C3 Ta1 W3 Zr2 (space group P3m1, no. 156)
functional: r²SCAN
phonon-induced electrical resistivity parallel to the basal plane at 300 K: 41.20 μΩ·cm
phonon contribution to the c-axis resistivity at 300 K: 56.02 μΩ·cm
λ: 0.624
electron mean free path (EMFP) at 300 K: 4.743 nm

P1 Ru1 Sr1 (space group P4/nmm, no. 129)
functional: r²SCAN
phonon-induced electrical resistivity parallel to the basal plane at 300 K: 27.27 μΩ·cm
phonon contribution to the c-axis resistivity at 300 K: 60.86 μΩ·cm
λ: 0.244
electron mean free path (EMFP) at 300 K: 10.63 nm

Li1 Ni1 P1 (space group P4/nmm, no. 129)
functional: r²SCAN
phonon-induced electrical resistivity parallel to the basal plane at 300 K: 28.61 μΩ·cm
phonon contribution to the c-axis resistivity at 300 K: 69.49 μΩ·cm
λ: 0.847
electron mean free path (EMFP) at 300 K: 2.543 nm

N4 Ti3 Zr1 (space group I4/mmm, no. 139)
functional: r²SCAN
phonon-induced electrical resistivity parallel to the basal plane at 300 K: 23.12 μΩ·cm
phonon contribution to the c-axis resistivity at 300 K: 21.09 μΩ·cm
λ: 0.905
electron mean free path (EMFP) at 300 K: 2.989 nm